| formula | symmetry | case | functional | remark | result |
|---|---|---|---|---|---|
| MoReS4 | - | nanosheet, under an in-plane biaxial strain of -1.6% | PW91+SOC | - | electron work function 4.60 eV |
| hexagonal ordered W0.5Mo0.5S2 | #187 | (0001) plane strained biaxially by -2.4% | GFN1-xTB (tight binding) | doubtful: it relaxed to a cell whose proportions differ from the given one's by over 8% | conduction-band effective mass 1.12 m₀ |
| Janus SnSSe | P3m1 | - | GW (G₀W₀@PBE) | - | computed Eg^dir 1.813 eV |
| tetragonal PbZnO2 | #129 | - | rev-vdW-DF2 | - | E_f -1.20 eV/atom |